First-principles data

crystal	symmetry	system	method	result
Al2SeF4	C2/m	-	r2SCAN+rVV10	formation energy per atom -3.13 eV atom⁻¹
Li8TeCl6	Fm-3m	-	r2SCAN+rVV10	elastic shear modulus 14 GPa; Young's modulus 34 GPa
Cu2P2O7	P-1	-	r2SCAN+rVV10	energy relative to the most stable decomposition products 33 meV per atom
Ti6Ge	Cmcm	-	r2SCAN	formation energy per atom -0.24 eV atom⁻¹
CuCaSeF	P4/nmm	-	r2SCAN	total magnetic moment per atom 0.00 μB per atom
InPdMgSb3	P3m1	-	r2SCAN+rVV10	formation energy per atom -0.31 eV atom⁻¹
CsPO3	P-42_1c	-	r2SCAN0	computed E_gap 7.58 eV
WOSe	P312	-	r2SCAN+rVV10	volume per atom 16.1 Å³/atom
Sb2SeBr	R-3m	(0001) surface	r2SCAN+D4	E_surf 0.12 J m-2
VSiO3	R-3	-	HSE06	formation energy per atom -2.67 eV atom⁻¹
CuCoVTiCa	R-3m	-	r2SCAN	density ρ 4.61 g/cm³; energy relative to the most stable decomposition products 115 meV per atom; cohesive energy per atom 4.10 eV atom⁻¹; density of states at the Fermi energy 0.61 per eV per atom
Pt2In3Al	Ibam	(201) surface	r2SCAN	electron work function 4.44 eV